Calculations on NiSc (Pm-3m) with LAK (remark: not checked against measurements) yield a product ρλ of resistivity and mean free path (constant mean free path) of 7.15 ×10⁻¹⁶ Ω m².
With HSE06 on r²SCAN geometries, we obtain for an In atom (bonded to 6 O; 3.39 Å from the defect) at an O vacancy holding two H (charge 0; as two H on metals; the missing O was bonded to 2 In and 1 Ga; nearest metals Ga at 1.8 Å, In at 2.1 Å, In at 2.4 Å, Ga at 3.4 Å and Zn at 3.5 Å) in amorphous indium gallium zinc oxide with an atomic ratio of In:Ga:Zn = 3:1:2 (remark: such values missed their lab check, which had only other elements; a learned potential made the glass) a quadrupole coupling C_Q of ¹¹⁵In of 284 MHz.
Calculations on a 2-atom rhodium nucleus on the graphene surface (most stable flat-lying geometry) with r²SCAN+rVV10 yield a shortest Rh-Rh distance within the cluster of 2.48 Å, a shortest distance to a surface C atom of 2.04 Å, a net Bader charge on the cluster of 0.40 e, a net Hirshfeld spin moment on the cluster of 1.8 μB and an adhesion energy against the free cluster frozen in this shape (positive if bound) of 2.01 eV.
With HSE06, we obtain for N_O in amorphous In-Zn oxide (In:Zn = 1:3) (oxygen position formerly bound to one zinc (2.02 Å) and three indium atoms (2.11, 2.11, 2.45 Å)) (remark: a learned potential made the glass; not checked against measurements, and a related check on crystals missed; one site in one model) a reaction energy of filling the O vacancy (negative if favourable) (from ½N2, charge 0 when empty and -1 when filled, Fermi level at the conduction band minimum) of 0.89 eV and a reaction energy of filling the O vacancy (negative if favourable) (from ½N2, charge +2 when empty and -1 when filled, Fermi level at the conduction band minimum) of 1.81 eV.
Calculations on SiH3CH3(a) → SiH2CH3(a) + H(a) on CoSi(100)-Co/Si with RPBE//rev-vdW-DF2 (remark: not checked against measurements) yield a reaction energy (each species adsorbed separately) of -0.16 eV.
Calculations on GaInO4Zn (R3m) (ordered arrangement assumed, O-site local environment: 3 × Ga, 1 × Zn) with PBEsol yield a distance from O to Ga (the 3 nearest Ga) of 1.91 Å, a stretching force constant between O and Ga (the 3 nearest Ga) of 6.9 eV/Å², a distance from O to Zn (the nearest Zn) of 2.52 Å and a stretching force constant between O and Zn (the nearest Zn) of -0.7 eV/Å².
With r²SCAN on HSE06 geometries, we obtain for an oxygen interstitial defect next to a silicon-on-nitrogen antisite defect (O_i–Si_N) in β-N4Si3 (P63/m) (charge 0, spin 1/2, on the N site with 3 Si at a mean 1.74 Å, about C1 symmetry, nucleus: Si with 3 N at 1.75 to 1.78 Å and 1 Si at 2.27 Å, 2.27 Å from the atom with the most spin) (remark: this charge is never the stable one) a net spin on the atom (in its Voronoi cell) of 0.008 electrons.
Calculations on RhTi2 (I4/mmm) (r2SCAN-optimized geometry) with r²SCAN yield a product ρλ of resistivity and mean free path (constant mean free path, along a) of 12.9 ×10⁻¹⁶ Ω m², a product ρλ of resistivity and mean free path (constant mean free path, along c) of 22.1 ×10⁻¹⁶ Ω m² and a product ρλ of resistivity and mean free path (constant mean free path, from the conductivity's mean over directions) of 15.0 ×10⁻¹⁶ Ω m².
Calculations on (cyclopentadienyl)tris(dimethylamido)hafnium adsorbed on a full inhibitor layer of butanoic acid (bound by nPrCOOH + OH* → C4H7O2* + H2O; 3.4 per nm²) on amorphous SiO2 with 4.1×10¹⁴ OH/cm² (1.45 nm² supercell) with transition-state theory on ωB97M-V//r²SCAN+rVV10 (remark: not checked against measurements; one patch of a glass that a learned potential made; the slab has a lower form; with estimated vibrations) yield a Arrhenius activation energy of molecular desorption (250 °C) of 0.86 eV, a log10 of the rate constant of molecular desorption in s⁻¹ (150 °C) of 8.9, a log10 of the rate constant of molecular desorption in s⁻¹ (250 °C) of 10.8 and a log10 of the rate constant of molecular desorption in s⁻¹ (350 °C) of 12.2.
With LAK on r²SCAN geometries, we obtain for an In atom (neighbours O at 2.07, 2.11, 2.13, 2.16 and 2.22 Å; nearest metal In at 3.25 Å; 3.79 Å from the defect) at an O vacancy (charge +1; the missing O was bonded to 1 In and 3 Zn; nearest metals In at 2.1 Å, Zn at 2.2 Å, Zn at 2.5 Å, Zn at 2.7 Å and Zn at 3.3 Å) in amorphous In-Ga-Zn oxide (In:Ga:Zn = 3:1:1) (remark: not checked against measurements; a learned potential made the glass; it may ionize in a larger cell; the isotropic part lacks core polarization; this form is never the stable one in HSE06) an isotropic ¹¹⁵In hyperfine coupling of 146 MHz, a principal ¹¹⁵In hyperfine value (smallest in size) of 144 MHz, a principal ¹¹⁵In hyperfine value (middle in size) of 144 MHz and a principal ¹¹⁵In hyperfine value (largest in size) of 149 MHz.
With transition-state theory on HSE06-D3(BJ)//r²SCAN+rVV10, we obtain for the ligand transfer F* + SiHCl(CH3)2 → Cl* + SiHF(CH3)2, which hands Cl to a top Hf atom (originally bonded to 6 F) on HfF4 (100) (1.52 nm² surface cell) (remark: r2SCAN+rVV10 missed its lab check on barriers) a log10 of the rate of crossing the barrier in s⁻¹ (from the gas at 1 Torr, per free site, 150 °C) of 0.3, a log10 of the rate of crossing the barrier in s⁻¹ (from the gas at 1 Torr, per free site, 250 °C) of 0.2, a log10 of the rate of crossing the barrier in s⁻¹ (from the gas at 1 Torr, per free site, 350 °C) of 0.2, a log10 of the rate constant of crossing the barrier in s⁻¹ (from the adsorbed state, 150 °C) of 2.2, a log10 of the rate constant of crossing the barrier in s⁻¹ (from the adsorbed state, 250 °C) of 4.1 and a log10 of the rate constant of crossing the barrier in s⁻¹ (from the adsorbed state, 350 °C) of 5.4.
Calculations on MoO2Cl2 adsorbed on a full inhibitor layer of acetylacetone (enol) (bound by Hacac + OH* → C5H7O2* + H2O; 3.3 per nm²) on amorphous HfO2 with 6.7 OH per nm² (1.19 nm² cell) with transition-state theory on optB88-vdW//r²SCAN+rVV10 (remark: not checked against measurements; one patch of a glass that a learned potential made; with estimated vibrations) yield a Arrhenius activation energy of molecular desorption (400 °C) of 0.63 eV, a log10 of the rate constant of molecular desorption in s⁻¹ (250 °C) of 10.3, a log10 of the rate constant of molecular desorption in s⁻¹ (400 °C) of 11.7 and a log10 of the rate constant of molecular desorption in s⁻¹ (550 °C) of 12.6.
With LDA, we obtain for a 5-layer stack of BN in Ab Ca Bc Ca Ac stacking (stacking notation starts at the bottom, capitals mark anions) (remark: not checked against measurements) a spacing between the facing atomic planes of layers 1 and 2 (from the bottom) of 3.227 Å, a spacing between the facing atomic planes of layers 2 and 3 (from the bottom) of 3.230 Å, a spacing between the facing atomic planes of layers 3 and 4 (from the bottom) of 3.230 Å and a spacing between the facing atomic planes of layers 4 and 5 (from the bottom) of 3.253 Å.
Calculations on the etch step COF2(g) → COF (on 1 O and 1 Ti) + F (on 1 Ti) (COF2 breaking its C-F bond) on clean anatase TiO2(101) surface (1.16 nm² surface cell) with rev-vdW-DF2//r²SCAN+rVV10 (remark: not checked against measurements) yield an adsorption energy before reaction (negative if bound) of -0.52 eV and a reaction energy (from the separated reactants to the product) of -1.54 eV.
Calculations on an inhibitor layer of pivalic acid (bound by tBuCOOH → C5H9O2* + ½ H2) on Cu(111) (clean surface) (1.48 nm² supercell) with RPBE//r²SCAN+rVV10 (remark: r2SCAN+rVV10 missed its lab check on layers' densities and losses) yield a saturation coverage (until sites run out or further molecules gain over 0.6 eV less than the first) of 2.7 molecules per nm².
Calculations on the reaction Al(CH3)3* + MoF6* → Al(CH3)3F* + MoF5* on Mo(110) with RPBE//rev-vdW-DF2 (remark: an adsorbed state has a lower form, perhaps behind a barrier; only an estimate, as no saddle converged; the top lies below the separated reactants or products) yield an activation barrier from the separately adsorbed reactants of -0.01 eV.
Calculations on wurtzite GaN with La on 8.33% of the cation sites ((0001) film at +2% biaxial strain, one quasi-random Ga44La4N48 cell, single domain) with PBEsol (remark: not checked against measurements) yield an elastic constant C11 of 262 GPa, an elastic constant C12 of 99 GPa, an elastic constant C13 of 90 GPa, an elastic constant C33 of 291 GPa and an elastic constant C44 of 79 GPa.
Calculations on S on Si's site next to Sn on Si's site in diamond cubic Si (Fd-3m) (charge +2, atom: S with 3 Si at 2.38 to 2.39 Å and 1 Sn at 2.69 Å, part of the defect) with r²SCAN ΔSCF (remark: such values missed their lab check, which had only other elements; one k-point can split like atoms by about 0.3 eV) yield an initial-state part of the S 2p shift (relative to S on Si's site at charge 0) of 1.07 eV.
With PBEsol + Boltzmann transport, we obtain for CuS2 (Pnnm) (remark: the same calculation in r2SCAN missed its lab check) a phonon-limited resistivity at 295 K (along a) of 15.3 μΩ cm, a phonon-limited resistivity at 295 K (along b) of 23.1 μΩ cm, a phonon-limited resistivity at 295 K (along c) of 21.4 μΩ cm and a phonon-limited resistivity at 295 K (averaged over directions) of 19.3 μΩ cm.
Calculations on a missing nitrogen atom next to fluorine incorporated on the oxygen sublattice (v_N–F_O) in sinoite (N2OSi2) (charge +1, spin 1/2, about C1 symmetry, nucleus: Si with 1 O at 1.62 Å and 3 N at 1.71 to 1.72 Å, 2.92 Å from the atom with the most spin) with HSE06 (remark: this charge is never the stable one; the isotropic part lacks core polarization) yield an isotropic ²⁹Si hyperfine coupling a of -19.7 MHz and an axial ²⁹Si hyperfine coupling b (A∥ = a + 2b) of -1.81 MHz.
Calculations on the reaction [CH3O]* + Mo(PhEt)2 → [CH3O]Mo(PhEt)* + PhEt (Mo(PhEt)2 = bis(ethylbenzene)molybdenum) at a full inhibitor layer of trimethoxy(propyl)silane (bound by Si(nPr)(OMe)3 → SiC5H13O2* + CH3O*; 1.7 per nm²), less one molecule per cell, on pristine (100) surface of TiN (lateral cell area 1.78 nm², under 10 Pa of gas) with transition-state theory on r²SCAN+rVV10 (remark: not checked against measurements; from a constrained structure, not a true saddle; its electronic state is in doubt; with estimated vibrations) yield a log10 of the prefactor of the reaction from the adsorbed state in s⁻¹ (250 °C) of 12.8 and a log10 of the rate constant of the reaction from the adsorbed state in s⁻¹ (250 °C) of -10.7.
Calculations on 2H-MoTe2 (P63/mmc) doped on the Mo site to Ta/(Ta + Mo) = 12.5% (1.6×10²¹ cm⁻³) (bulk layered host at its undoped r2SCAN+rVV10 lattice constants, regularly spaced neutral dopants, without spin-orbit effects) with HSE06 on r²SCAN+rVV10 geometries (remark: not checked against measurements; the sampled k-points may miss some valleys) yield a Fermi level below the valence band edge (undoped host with as many holes in jellium) of 0.252 eV.
Calculations on a hydrogen interstitial defect next to carbon incorporated on the silicon sublattice (H_i–C_Si) in zinc-blende Si0.5Ge0.5 (F-43m) (an ordered alloy, charge 0, spin 1/2, about C3v symmetry, nucleus: Ge with 4 Si at 2.40 to 2.41 Å, 3.92 Å from the atom with the most spin, mean of 6 alike) with PBEsol on HSE06 geometries (remark: the isotropic part lacks core polarization) yield an isotropic ⁷³Ge hyperfine coupling a of -3.00 MHz and an axial ⁷³Ge hyperfine coupling b (A∥ = a + 2b) of -0.18 MHz.
Calculations on a ligand-exchange intermediate for Rh(CH2CHCH2)(CO)2(g) + AlCl3(g) → RhCl(CO)2(g) + Al(CH2CHCH2)Cl2(g) (in the singlet state, with the new bonds and those yet to be cleaved) with r²SCAN-D4//ωB97X-D3(BJ) (remark: not checked against measurements) yield an enthalpy at 298 K relative to the separated reactants of -62.0 kJ/mol.